Calculated properties

Q: What does DFT (r2SCAN) give for KPrPdO₃ in C2/m, monoclinic?
A: The static dielectric constant κ is 13.